First-principles data

BiLiTe2 (space group #43) was studied in derived from perturbation theory for the dielectric response (r²SCAN), where its maximum refractive index n over all polarization directions equals 5.13 and its mean Born dynamical charge on Bi equals 6.46 e.
Within derived from perturbation theory for the dielectric response (r²SCAN), Bi2RuTe4 (space group #166) is found to have a maximum refractive index n over all polarization directions of 6.64 and a mean Born dynamical charge on Bi of 6.55 e.